Computed values

At the r2SCAN+U level, LiVO2 in C2/m shows a calculated Eg^dir of 1.48 eV.